Computed values

According to rev-vdW-DF2, SiCl2F adsorbed on Si/Ti-terminated Ti5Si3(0001) (remark: the program warned about an electronic state) has a shortest bond from adsorbate Si to surface Ti of 2.60 Å, a shortest bond from adsorbate Cl to surface Ti of 2.65 Å, a F-Si bond length within the adsorbate of 1.64 Å and a Si-Cl bond length within the adsorbate of 2.15 Å.
At the rev-vdW-DF2 level, adsorbed SiBr₃I on Si–Ti-terminated C54-TiSi₂(131) (lattice constants ordered a < b < c) (remark: an adsorbate has partly split; some starts fell apart, so it may be short-lived) shows a shortest bond from adsorbate Si to surface Ti of 2.66 Å, a shortest bond from adsorbate Br to surface Ti of 2.68 Å, a shortest bond from adsorbate I to surface Ti of 2.76 Å, a longest Br-Si bond length within the adsorbate of 2.52 Å and a Si-I bond length within the adsorbate of 3.12 Å.